Computed values

PdCs2Se2 [Immm]
functional: DFT (PBEsol)
frequency of the most intense Raman mode above 50 cm⁻¹: 192 cm-1
differential Raman cross-section per unit volume of the most intense peak above 50 cm⁻¹: 866.9 10⁻⁹ per cm and steradian
combined scattering efficiency of all Raman peaks above 50 cm⁻¹ (longitudinal optical phonons omitted): 2189.5 10⁻⁹ per cm and steradian
integrated intensity of the strongest Raman mode normalized to the total spectral area: 40 %
maximum zone-center phonon frequency without the nonanalytic correction: 232 cm-1

NiHoSb [F-43m]
functional: DFT (r2SCAN)
ΔHf: -1.02 eV/atom